Calculated properties

formula	symmetry	case	functional	result
monoclinic Ta₂Co₂SiGe	Pm	on the lattice of Ta2Pt2SiGe	DFT (PBEsol)	calculated electronic band gap 0.0 eV
tetragonal Li₂AlBSe₄	I4̄	-	HSE06 hybrid DFT	volume per atom 20 A^3/atom
Ti4Ru	I4/m	-	DFT (PBEsol)	heat of formation -0.3 eV per atom
rhombohedral InSc₃N₄	R3m	+3.6% biaxial strain in the (0001) plane	SevenNet-l3i5 (machine-learned potential)	E_strain 27.47 meV per atom; average in-plane normal stress (+ tensile, − compressive) 7.770 GPa